| formula | symmetry | system | functional | remark | H − H(2H, trigonal prismatic) [meV atom⁻¹] |
|---|---|---|---|---|---|
| NbS2 | Pa-3 | under an applied pressure of 8 GPa | LDA | doubtful: it includes the strain energy of another functional's geometry | 407.2 |